1. TiSiC₂ (space group P6₃mc), biaxial ε_∥ = +2%, (0001) plane: PBE atomic volume 12.1 Å³/atom
2. cubic BaF₂: revTPSS lowest zone-center optical phonon frequency (negative if imaginary) 183.8 cm^-1